Computed values

| Compound | Symmetry | Case | Functional | Remark | Result |
|---|---|---|---|---|---|
| HfO2 | Pca21 | Mg on Hf's site next to Sc on Hf's site, charge 0, spin 1/2, about C1 symmetry, nucleus: Hf with 7 O at 2.05 to 2.21 Å, 2.16 Å from the atom with the most spin | HSE06 | a lower, rearranged state exists; the electron may be partly the host's own | net spin within the atom's Voronoi cell -0.015 electrons; PAW-sphere s spin population of the atom -0.001 electrons; p contribution to the site's PAW-sphere spin magnetisation -0.001 electrons; d-orbital spin population in the atom's PAW sphere -0.015 electrons |
| monoclinic gallium oxide | - | Li_Ga defect, charge -1, spin 1/2, on the Ga site with 4 O at a mean 1.84 Å, about Cs symmetry, nucleus: Ga with 4 O at 1.78 to 1.88 Å, 3.48 Å from the atom with the most spin, mean of 2 alike | HSE06 | - | net spin within the atom's Voronoi cell 0.000 electrons |
| HfSiO4 (hafnium silicate) | I41/amd | Y_Hf-N_O, charge 0, spin 1, about Cs symmetry, nucleus: Si with 3 O at 1.58 to 1.60 Å and 1 N at 1.77 Å, 1.77 Å from the atom with the most spin | DD-PBE0 on HSE06 geometries | - | net spin within the atom's Voronoi cell 0.001 electrons |
| GaP (gallium phosphide) | - | Ru_Ga defect, charge -1, spin 1, about C3v symmetry, nucleus: Ga with 4 P at 2.37 to 2.38 Å, 3.73 Å from the atom with the most spin, mean of 3 alike | HSE06 | the ground state is unsure | net spin within the atom's Voronoi cell 0.001 electrons; PAW-sphere s spin population of the atom -0.002 electrons; p contribution to the site's PAW-sphere spin magnetisation -0.003 electrons; d-orbital spin population in the atom's PAW sphere 0.003 electrons |
| rutile tin dioxide | - | Ta_Sn-Ga_Sn, charge +1, spin 1/2, about Cs symmetry, nucleus: Sn with 6 O at 2.05 to 2.09 Å, 4.86 Å from the atom with the most spin, mean of 2 alike | HSE06 | - | net spin within the atom's Voronoi cell 0.000 electrons |
| Si (silicon) | - | Cr_i-Zn_Si, charge -1, spin 5/2, about C3v symmetry, nucleus: Si with 4 Si at 2.36 to 2.41 Å and 1 Cr at 2.77 Å, 2.77 Å from the atom with the most spin, mean of 3 alike | DD-PBE0 on HSE06 geometries | - | net spin within the atom's Voronoi cell 0.061 electrons |
| hexagonal lanthanum oxide | - | v_O-Ge_La, charge 0, spin 1/2, on the O site with 4 La at a mean 2.39 Å, about Cs symmetry, nucleus: La with 7 O at 2.40 to 2.74 Å, 5.59 Å from the atom with the most spin | r2SCAN on HSE06 geometries | this charge is never the stable one | net spin within the atom's Voronoi cell 0.003 electrons |
| ordered Hf0.5Zr0.5O2 | Pc | Ta_Hf-Sc_Hf, polar orthorhombic phase, Hf and Zr in alternate (001) planes, charge +1, spin 1/2, about C1 symmetry, nucleus: Sc with 7 O at 2.11 to 2.42 Å, part of the defect, 2.16 Å from the atom with the most spin | PBEsol on HSE06 geometries | - | net spin within the atom's Voronoi cell -0.009 electrons |
| 4H-silicon carbide | - | Mg_Si-Ga_Si, 4H polytype, charge 0, spin 3/2, on the hexagonal site of Si and the quasi-cubic site of Si, about Cs symmetry, nucleus: C with 2 Si at 1.82 Å, 1 Ga at 1.99 Å and 1 Mg at 2.08 Å, with the most spin | r2SCAN on HSE06 geometries | - | net spin within the atom's Voronoi cell 0.538 electrons |
| GaAs (gallium arsenide) | - | Fe_i defect, charge +1, spin 3/2, about C3v symmetry, nucleus: Fe with 4 Ga at 2.56 to 2.62 Å and 6 As at 2.78 to 2.89 Å, part of the defect and with the most spin | r2SCAN on HSE06 geometries | - | net spin within the atom's Voronoi cell 2.842 electrons |
| InP (indium phosphide) | - | Au_In defect, charge +1, spin 3/2, about Td symmetry, nucleus: In with 4 P at 2.56 to 2.57 Å, 8.33 Å from the atom with the most spin, mean of 12 alike | r2SCAN on HSE06 geometries | the ground state is unsure | net spin within the atom's Voronoi cell 0.003 electrons |
| AlN (aluminum nitride) | - | Os_Al defect, charge +3, spin 1, about C3v symmetry, nucleus: Os with 4 N at 1.86 to 1.90 Å, part of the defect and with the most spin | r2SCAN on HSE06 geometries | - | net spin within the atom's Voronoi cell 1.092 electrons |